Computed values

We ran r2SCAN meta-GGA on In2O3 (Ia-3) with Mo on 3.12% of the In sites (9.5×10²⁰ cm⁻³) (periodic array of neutral dopants, site beside 6 O, at the undoped r2SCAN lattice, second-lowest competing form, site symmetry -3) (remark: not checked against measurements) and found that its energy relative to the preferred form with site symmetry -3 is 1.25 eV, its mean radius R1 of the first coordination shell of Mo is 2.039 Å and its displacement of the Mo atom from its ideal lattice site is 0.00 Å.